Calculated properties

* gas-phase reaction Zn(C2H5)Cl → ZnCl + C2H5: a collision-limit estimate on r2SCAN-D4//PBE0-D3(BJ) with Lindemann falloff (remark: not checked against measurements) upper-limit log10 k (k in s⁻¹) at 300 °C with 100 Pa of N2 as bath gas -6.7
* Si(001) surface with a 2×1 surface unit cell and H termination, reaction SiCl2(g) + H* → SiHCl2* (insertion in a surface bond) at a surface Si atom, 2.36 nm² cell: transition-state theory on rev-vdW-DF2//r2SCAN+rVV10 (remark: not checked against measurements) log10[k(800 °C)/s⁻¹], starting from the adsorbed state 9.4, log10[k(1000 °C)/s⁻¹], starting from the adsorbed state 9.8
* OH/4H-SiC(0001) (1 OH on every top-layer Si), O atom (bonded to O and Si of the surface) of reacted atomic O (turned into HO2 (with OH from the slab, on Si)), coverage 1.02 per nm²: PBEsol ΔSCF on r2SCAN+rVV10 geometries (remark: an idealized termination; other products may be lower; less sure, as electrons probably drifted into a level that the hole pulls down) EB(O 1s) (adsorbate-free surface E_vac = 0, calibrated to one experimental line) 537.56 eV
* α-In2Se3-type monolayer of In2Se3 at the transition state of uniform reversal with its dipole opposite to the polar form's, the polar form is taken with its fourfold metal below and sixfold above, in an applied vertical field D/ε0, positive upward, atoms held fixed: DFT (PBEsol) (remark: not checked against measurements) energy difference from the polar phase in an applied field of -2 V/nm 73.81 meV per 5-atom cell, energy difference from the polar phase in an applied field of -1 V/nm 57.19 meV per 5-atom cell, energy difference from the polar phase in an applied field of -0.4 V/nm 47.27 meV per 5-atom cell, energy difference from the polar phase in an applied field of 0 V/nm 40.67 meV per 5-atom cell, energy difference from the polar phase in an applied field of 0.4 V/nm 34.09 meV per 5-atom cell, energy difference from the polar phase in an applied field of 1 V/nm 24.25 meV per 5-atom cell
* fcc Cu(111)/Cu(111) interface with 3 × 10¹⁴ Si atoms/cm² between the two sides, listed from the bottom up, close-packed rows parallel, the two leads twinned: RPBE (remark: the same calculation in r2SCAN missed its lab check; an idealized interface) lowest work of separation over all cuts 2.08 J/m2
* methylated amorphous SiO2 (a model of SiOCH), with 2.8 Si-CH3 and 1.4 OH per nm², reaction [CH2O3S]H* + RuO4 → [CH2O3S]ORuO2(OH)* at a full inhibitor layer of methanesulfonic acid (bound by MeSO3H + OH* → CH3SO3* + H2O; 0.7 per nm²), 1.45 nm² cell: optB88-vdW//r2SCAN+rVV10 (remark: not checked against measurements; an unconfirmed saddle; one patch of a glass that a learned potential made; the slab may have a lower form) saddle-point energy relative to the isolated reactants 1.07 eV, activation barrier from the adsorbed state 1.68 eV
* S at the coincidence heterointerface of Rh(111) on Si-terminated 3C-SiC(111), substituting on the most compressed Rh site, one solute atom per 0.75 nm², matched at 4:3 surface cells, rotated by 30°, SiC strained by 0.7% and 0.7%: r2SCAN meta-GGA (remark: not checked against measurements; an idealized interface, with no sites tried inside the SiC) segregation energy ΔE_seg from a bulk Rh substitutional site (negative if bound) -0.30 eV
* gas-phase ion-pair dissociation e⁻ + RuHF2 → RuF2⁺ + H⁻ + e⁻: B2GP-PLYP-D3(BJ)//ωB97X-D3(BJ) (remark: not checked against measurements) reaction threshold energy from thermochemistry at 0 K 12.11 eV
* aqueous cleavage of the Si-C bond of Si(OH)3-CH2OH (a cluster model of a low-k film, as made or after a plasma) by F⁻, 3 further explicit waters, etchant at 1 mol/L, associative path: ωB97M-V/SMD//B3LYP-D4 (remark: this method missed its lab check) ΔGRC relative to isolated reactants (T = 25 °C) 14.3 kJ/mol, Gibbs free energy of the first transition state (Si-F bond formation) relative to the separated reactants at 25 °C 35.7 kJ/mol, Gibbs free energy of the intermediate (adduct) relative to the separated reactants at 25 °C 23.5 kJ/mol, G_rel(TS2) at 25 °C (Si–C bond rupture and H transfer, separated reactants = 0) 139.5 kJ/mol, ΔG(separated reactants → product complex) at 25 °C -86.0 kJ/mol
* melt-quenched amorphous InGaZnO4 (quench rate 3 K/ps), In atom (bonded to 6 O; 3.81 Å from the defect) at an O vacancy holding two H (charge 0; as two H on metals; the missing O was bonded to 1 In, 1 Ga and 2 Zn; nearest metals Ga at 1.9 Å, Zn at 2.2 Å, In at 2.4 Å, Zn at 2.5 Å and Ga at 3.5 Å): HSE06 on r2SCAN geometries (remark: such values missed their lab check, which had only other elements; a learned potential made the glass) ¹¹⁵In NMR quadrupolar coupling parameter C_Q -152 MHz
* monoclinic HfO2, space group P21/c, clamped to the polar phase's (001) plane at +3% biaxial strain, in its own lowest orientation: r2SCAN+rVV10 theoretical density 10.034 g/cm^3, effective IR-active phonon frequency 338 cm^-1
* gaseous MoMe(CO)2⁺, triplet, cation of: dicarbonyl(methyl)molybdenum: B2GP-PLYP-D3(BJ)//ωB97X-D3(BJ) E_elec(S = 2) − E_elec(S = 1) 0.35 eV